DFT results

We ran r2SCAN on HSE06 geometries on the (Cl_O + F_O) complex in m-zirconium(IV) oxide (charge -1, spin 1/2, on the O site with 3 Zr at a mean 2.09 Å and the O site with 3 Zr at a mean 2.09 Å, about C1 symmetry, nucleus: Cl with 4 Zr at 2.41 to 3.04 Å, 1 F at 2.64 Å and 3 O at 2.64 to 2.76 Å, part of the defect, 2.49 Å from the atom with the most spin) (remark: this charge is never the stable one) and found that its ³⁵Cl NQCC is 8.15 MHz and its spin-up minus spin-down electron count in the atom's Voronoi cell is 0.013 electrons.